Simulation summary

Compound  Space group  System  Functional  Remark  Surface energy [J/m2]
HfNbSn  I4/mmm  (001) slab, 22.7 Å film  LDA  doubtful: it includes the strain energy of another functional's geometry  1.30
HfSi2C3  Imm2  (100) surface, 9.6 Å film  r2SCAN+D3(BJ)  -  2.28
Ta2MoSi2  P4/mbm  (100) slab, 6.5 Å film  N12  doubtful: it includes the strain energy of another functional's geometry  2.86
ordered Cd0.75Zn0.25Se0.75Te0.25  Cm  (010) slab, 8.6 Å film  HSE06  -  0.22
FeCoSn4  I422  (100) slab, 6.3 Å film  HSE06  doubtful: it includes the strain energy of another functional's geometry  0.86
Li3PrSb2  P-3m1  (10-10) slab, 3.9 Å film  PBEsol  -  0.97
Al5NAs4  Cm  (010) slab, 3.8 Å film  r2SCAN+D4  doubtful: it includes the strain energy of another functional's geometry  0.68
Al2NP  Pmc21  (110) slab, 15.1 Å film  PET-OMAD-S+D3(BJ) (machine-learned potential)  -  1.29
TlIn4I5  Immm  (100) slab, 9.6 Å film  WC  doubtful: it includes the strain energy of another functional's geometry  0.17
MgCd2S3  Cmc21  (100) slab, 12.2 Å film  PET-OMAD-S+D3(BJ) (machine-learned potential)  -  0.63
orthorhombic NiGe  -  (010) slab, 6.9 Å film  PBEsol  -  1.72
CuSnSbSe3  P21/m  (001) slab, 8.7 Å film  PBEsol+U  doubtful: it includes the strain energy of another functional's geometry  0.22
Mg4ZrAg5  P4/mmm  (110) slab, 9.0 Å film  r2SCAN  -  1.08
CeRh2Ge2  I4/mmm  (100) slab, 4.1 Å film  HISS  doubtful: it includes the strain energy of another functional's geometry  1.74
Nb5Mo4Ru  P4/mmm  (110) slab, 9.0 Å film  r2SCAN  -  2.69
Au3ZnSn3  R-3  (0001) slab, 11.5 Å film  r2SCAN  -  0.33
VCrIrSi  F-43m  (110) slab, 4.1 Å film  r2SCAN  doubtful: it includes the strain energy of another functional's geometry  1.93
WNi3Zn2  P4/mmm  (110) slab, 7.5 Å film  PBEsol  -  2.40
PbO2  Pnma  (100) slab, 4.1 Å film  HSEsol+SOC  doubtful: it includes the strain energy of another functional's geometry  0.63
SrAu3  R-3m  (11-20) slab, 9.3 Å film  r2SCAN  -  0.78
K3CrH6  Fm-3m  (110) slab, 8.9 Å film  HSE06  -  0.39
AcTlSe2  R-3m  (11-20) surface, 4.5 Å film  HSE06  -  0.42
MnSb2O6  P-31m  (11-20) surface, 10.4 Å film  r2SCAN  -  1.48
Cd2HgTe3  Pmn21  (100) surface, 9.2 Å film  HISS  doubtful: it includes the strain energy of another functional's geometry  0.23